According to r2SCAN, AgCuCdSiSe4 [I-4] has a polycrystalline shear modulus in the Voigt-Reuss-Hill approximation of 19.92 GPa, an E_Hill of 53.90 GPa, a second-order elastic constant C11 of 81.30 GPa, a second-order elastic constant C12 of 54.77 GPa and a second-order elastic constant C13 of 51.97 GPa.
At the PBEsol level, ordered Cd0.25Hg0.75S0.625Te0.375 [P3m1, No. 156] shows a formation enthalpy of -0.21 eV atom⁻¹.
According to PET-OMat-S (machine-learned potential), intermetallic SrHg2Ga2 [P4/nmm, No. 129] (-1% equibiaxial strain in (110)) has a mean atomic volume of 24.9 Å³/atom.
At the r²SCAN+D3(BJ) level, K2CuC2O6 [Fdd2, No. 43] (at 6 GPa) shows a magnetic moment of 0.09 Bohr magnetons per atom.